Computed values

Calculations on Ca6Ag5Bi (Immm) with DFT-r2SCAN yield a width of hyperbolic range of 0.00 eV and a mean interband ε2 from 800 to 2500 nm of 27.
With DFT-r2SCAN, we obtain for Ca2MgAu4Si3 (P-4m2) a mean Bader charge (Ca) of 1.45 e, a mean Bader charge (Mg) of 1.57 e, a mean Bader charge (Au) of -1.33 e and a mean Bader charge (Si) of 0.28 e.